| Compound | Space group | Method | Volume [A^3/atom] |
|---|---|---|---|
| rhombohedral SrAg₂Al | R3̄m, No. 166 | r²SCAN+SOC | 24.7 |
| Al5N4Sb | I-4m2 | DFT-LDA | 13.1 |